Computed values

When a (100) slab of Mg3S2Se (Immm) (9.3 Å thick film) is calculated with GW (G0W0 from PBEsol), the computed minimum vertical band gap is 2.810 eV.

When Ruddlesden-Popper Ba2SnO4 (I4/mmm) is calculated with HSE06, the computed minimum vertical band gap is 4.793 eV.

When the (010) surface of Sr2Ag2ZrS5 (C2/m) (7.7 Å film) is calculated with HSE06, the computed minimum vertical band gap is 2.930 eV.

When Ca2GaGeAs (P2_1/m) is calculated with HSE06, the computed minimum vertical band gap is 0.982 eV.

When Sr3As2 (Immm) is calculated with HSE06, the computed minimum vertical band gap is 0.813 eV.

When the (0001) surface of CsMo3S3 (P63/m) (8.8 Å film) is calculated with HISS+SOC (remark: doubtful: the gap is so narrow that the bands may be crossed or inverted), the computed minimum vertical band gap is 0.135 eV.

We ran mBEEF on a (100) slab of K3OBr (P4/mbm) (14.5 Å thick film) and found that its computed minimum vertical band gap is 0.813 eV.

We ran HSE06 on OsSbTe (P2_1/c) and found that its computed minimum vertical band gap is 1.797 eV.

When a sheet of Lu2PbCl2 (R-3m) (2-layer) is calculated with r²SCAN+D3(BJ) (remark: doubtful: the gap is so narrow that the bands may be crossed or inverted), the computed minimum vertical band gap is 0.816 eV.

We ran HSE06 on SrHF (P4/nmm) and found that its computed minimum vertical band gap is 3.998 eV.

We ran PBEsol on the (110) surface of Mg2STe (I-42d) (6.4 Å film) and found that its computed minimum vertical band gap is 2.458 eV.

We ran HSE06+D3 on a sheet of ordered GaSe0.5S0.5 (Cm) (1-layer slab) and found that its computed minimum vertical band gap is 3.149 eV.